Compound  Case  Functional  Remark  C_Q(¹⁷O) [MHz]  Asymmetry ηQ of the quadrupole coupling tensor
low-density a-InGaZnO4 (ρ = 4.75 g/cm³)  O atom (bonded to 1 In, 1 Ga and 1 Zn at 1.82 to 2.17 Å), pristine, quenched model 5  DFT (r2SCAN)  such values missed their lab check; a learned potential made the glass  3.91  0.89
amorphous multicomponent oxide with In, Ga and Zn cations in a mole ratio of 1:3:6  O atom (bonded to 2 In and 2 Zn; to 2 In and 1 Zn without the defect; 3.08 Å from the defect) at interstitial H (charge +1; as a hydroxyl; nearest metals Zn at 2.5 Å, In at 2.5 Å, Zn at 2.8 Å, In at 2.8 Å and Zn at 2.8 Å)  DFT (r2SCAN)  such values missed their lab check; a learned potential made the glass  -3.56  0.53